Simulation summary

PET-OMat-S (machine-learned potential) run on Ag2Ni3Sn2 (space group C2/m, No. 12), ε_[010] = -0.75%, uniaxial finished: ΔE vs. the undeformed cell = 0.205 meV atom⁻¹, tension-positive uniaxial stress = -0.488 GPa
r2SCAN+D3(BJ) run on Ga2AlP2N (space group P3m1, No. 156), -1% equibiaxial strain in (11-20) finished: ΔE vs. the undeformed cell = 2.415 meV atom⁻¹, mean in-plane stress (negative in compression) = -2.287 GPa
GGA-PBE run on GeSe, 2D form, in-plane εxx = εyy = +1.5% finished: ΔE vs. the undeformed cell = 2.131 meV atom⁻¹, average in-plane stress σ2D (+ tensile, − compressive) = 0.421 N/m
SevenNet-0 (machine-learned potential) run on InGaO3 II, ε_[0001] = +1%, uniaxial finished: ΔE vs. the undeformed cell = 0.646 meV atom⁻¹, tension-positive uniaxial stress = 1.741 GPa
optB88-vdW run on pyrite-type CdS2, ε_[111] = +3%, uniaxial finished: ΔE vs. the undeformed cell = 3.987 meV atom⁻¹, tension-positive uniaxial stress = 1.988 GPa
SevenNet-0 (machine-learned potential) run on In3Sn2 (space group Fmmm), +0.8% biaxial strain in the (001) plane (remark: doubtful: it relaxed to a cell whose proportions differ from the given one's by over 8%) finished: ΔE vs. the undeformed cell = 0.166 meV atom⁻¹, mean in-plane stress (negative in compression) = 0.128 GPa
GGA-PBEsol run on Sr2MnS4 (space group I4/mmm, No. 139), +2.4% equibiaxial strain in (001) (remark: doubtful) finished: ΔE vs. the undeformed cell = 7.929 meV atom⁻¹
PET-MAD-S 1.6 (machine-learned potential) run on Mo3Si5C8 (space group P3m1, No. 156), +1.5% equibiaxial strain in (0001) finished: ΔE vs. the undeformed cell = 6.725 meV atom⁻¹, mean in-plane stress (negative in compression) = 6.229 GPa
rigid-ion Morse (force field) run on ordered Mg0.5Zn0.5O (space group P-4m2, No. 115), -0.5% equibiaxial strain in (001) finished: ΔE vs. the undeformed cell = 0.135 meV atom⁻¹, mean in-plane stress (negative in compression) = -0.364 GPa
PET-OMat-S (machine-learned potential) run on wurtzite InN (space group P63mc), +1.6% biaxial strain in the (0001) plane finished: ΔE vs. the undeformed cell = 5.611 meV atom⁻¹, mean in-plane stress (negative in compression) = 3.523 GPa
GGA-PBEsol run on HfSn2GeO8 (space group Pmmm, No. 47), +1.6% (100) biaxial strain, out-of-plane dimension fixed finished: ΔE vs. the undeformed cell = 7.470 meV atom⁻¹, mean in-plane stress (negative in compression) = 6.131 GPa
r²SCAN run on Cu6STe5 (space group Pmm2), +1% biaxial strain in the (001) plane (remark: doubtful: it includes the strain energy of another functional's geometry) finished: ΔE vs. the undeformed cell = -0.583 meV atom⁻¹
PET-OMat-S (machine-learned potential) run on MnFeNi6 (space group P4/mmm, No. 123), +2.4% equibiaxial strain in (001) finished: ΔE vs. the undeformed cell = 8.121 meV atom⁻¹, mean in-plane stress (negative in compression) = 4.574 GPa
PET-MAD-S 1.6 (machine-learned potential) run on LuLaTe6, 2D form, in-plane εxx = εyy = -1.5% finished: ΔE vs. the undeformed cell = 6.245 meV atom⁻¹, average in-plane stress σ2D (+ tensile, − compressive) = -2.922 N/m
r²SCAN run on CsRbPdIBr5 (space group Imm2, No. 44), under +4.5% shear between [010] and [100] finished: ΔE vs. the undeformed cell = 1.376 meV atom⁻¹, shear component of the stress tensor = 0.279 GPa
GGA-PBEsol run on ordered W0.5Mo0.5O3 (space group P4/nmm, No. 129), -3% equibiaxial strain in (001) finished: ΔE vs. the undeformed cell = 32.23 meV atom⁻¹, mean in-plane stress (negative in compression) = -11.47 GPa
MACE-MPA-0 (machine-learned potential) run on Fe3N (space group P6_322, No. 182), -1% equibiaxial strain in (11-20) finished: ΔE vs. the undeformed cell = 1.873 meV atom⁻¹, mean in-plane stress (negative in compression) = -2.957 GPa
GGA-PBEsol run on In2GaN3 (space group P3m1, No. 156), -1.5% equibiaxial strain in (0001) finished: ΔE vs. the undeformed cell = 5.800 meV atom⁻¹, mean in-plane stress (negative in compression) = -4.313 GPa
MACE-MPA-0 (machine-learned potential) run on MnFe3 (space group C2/m, No. 12), +1.5% uniaxial deformation along [100], cell otherwise fixed finished: ΔE vs. the undeformed cell = 1.978 meV atom⁻¹, tension-positive uniaxial stress = 3.800 GPa
PET-OMat-S (machine-learned potential) run on tetragonal Mo2N, -1% equibiaxial strain in (001) finished: ΔE vs. the undeformed cell = 4.112 meV atom⁻¹, mean in-plane stress (negative in compression) = -5.652 GPa
PET-OMAD-S+D3(BJ) (machine-learned potential) run on epsilon-InSe (space group P-6m2, No. 187), +3% (0001) biaxial strain, out-of-plane dimension fixed finished: ΔE vs. the undeformed cell = 13.91 meV atom⁻¹, mean in-plane stress (negative in compression) = 2.519 GPa
RPBE run on CsGaS2-mC16 (space group C2/c, No. 15), +2.4% equibiaxial strain in (001) finished: ΔE vs. the undeformed cell = 2.183 meV atom⁻¹, mean in-plane stress (negative in compression) = 0.345 GPa
SevenNet-l3i5 (machine-learned potential) run on SnGeN2 (space group Ima2), +1% biaxial strain in the (001) plane finished: ΔE vs. the undeformed cell = 1.673 meV atom⁻¹, mean in-plane stress (negative in compression) = 1.794 GPa
SevenNet-0 (machine-learned potential) run on Ga6AlP2As5 (space group R3m), +1% uniaxial strain along [0001] finished: ΔE vs. the undeformed cell = 0.629 meV atom⁻¹, tension-positive uniaxial stress = 0.892 GPa
SevenNet-0 (machine-learned potential) run on ZrMoN2 (space group P-6m2), +2% biaxial strain in the (10-10) plane finished: ΔE vs. the undeformed cell = 10.27 meV atom⁻¹, mean in-plane stress (negative in compression) = 7.620 GPa
MACE-MPA-0+D3(BJ) (machine-learned potential) run on Sc3In2N5 (space group R-3m), +1.5% biaxial strain in the (0001) plane, other dimensions held finished: ΔE vs. the undeformed cell = 8.126 meV atom⁻¹, mean in-plane stress (negative in compression) = 7.119 GPa
r²SCAN run on Hf2Ge (space group I4/mcm, No. 140), +1.5% equibiaxial strain in (100) (remark: doubtful) finished: ΔE vs. the undeformed cell = 7.838 meV atom⁻¹
PBE+D3(BJ) run on Bi4Se3Te3 (space group Pm), +1.5% biaxial strain in the (001) plane, other dimensions held finished: ΔE vs. the undeformed cell = 3.581 meV atom⁻¹, mean in-plane stress (negative in compression) = 1.192 GPa
MACE-MPA-0+D3(BJ) (machine-learned potential) run on alpha-CuAlCl4, ε_[001] = +1%, uniaxial finished: ΔE vs. the undeformed cell = 0.097 meV atom⁻¹, tension-positive uniaxial stress = 0.130 GPa
GGA-PBE run on K6ZnS4 (space group P6_3mc, No. 186), ε_[11-20] = -1.5%, uniaxial finished: ΔE vs. the undeformed cell = 0.688 meV atom⁻¹, tension-positive uniaxial stress = -0.498 GPa
AM05 run on CaBi2SnO6 (space group R-3, No. 148), -0.75% equibiaxial strain in (0001) finished: ΔE vs. the undeformed cell = 1.317 meV atom⁻¹, mean in-plane stress (negative in compression) = -1.632 GPa
PET-OMat-S (machine-learned potential) run on Ta3NbO10 (space group Pmm2), +4.5% uniaxial strain along [001] finished: ΔE vs. the undeformed cell = 16.69 meV atom⁻¹, tension-positive uniaxial stress = 6.409 GPa